Calculated properties

r²SCAN+rVV10 gives Y3Ge5(001) with a Mo2N(001) overlayer a work of separation of 3.39 J m⁻², a minimum distance across the interface d_min of 2.53 Å and a ΔΦ (Mo2N relative to Y3Ge5) of -0.572 eV.

r²SCAN+rVV10 predicts that P6/mmm LaZn5(10-10) on Fm-3m TaN(100), fit 2 has a work of separation of 1.74 J m⁻², a minimum distance across the interface d_min of 2.55 Å and a ΔΦ (LaZn5 relative to TaN) of -0.0547 eV.